Simulation summary

At the PET-MAD-S 1.6 (machine-learned potential) level, ordered Ca0.5Sr0.5F2 (space group R-3m, No. 166) shows a heat of formation of -4.3 eV per atom.
According to SevenNet-l3i5 (machine-learned potential), ordered PbS0.5Se0.5 (space group Amm2, No. 38) (remark: doubtful: it includes the strain energy of another functional's geometry) has a heat of formation of -0.5 eV per atom.
According to MACE-MPA-0 (machine-learned potential), Ge1 O8 Pb1 Si2 (space group P3m1, No. 156) has a heat of formation of -1.9 eV per atom.
According to LDA, O9 Pb3 W2 (space group R-3c, No. 167) has a heat of formation of -2.0 eV per atom.
At the rev-vdW-DF2 level, Mo1 S6 Se2 W3 (space group Cm, No. 8) (remark: doubtful: it includes the strain energy of another functional's geometry) shows a heat of formation of -0.9 eV per atom.
According to PBEsol, Mo1 P1 (space group P6_3/mmc, No. 194) has a heat of formation of -0.7 eV per atom.
At the PBEsol level, As1 Nb1 Si1 (space group P4/nmm, No. 129) shows a heat of formation of -0.7 eV per atom.
According to PBE+D3(BJ), S4 Sn1 Ti1 (space group P-3m1, No. 164) has a heat of formation of -0.9 eV per atom.